PBEsol run on Cu2InAlO4 (space group P-3m1), +1.6% biaxial strain in the (0001) plane, other dimensions held finished: me* = 0.52 mₑ
LDA run on GeSi2O6 (space group C222), at 3 GPa finished: me* = 0.84 mₑ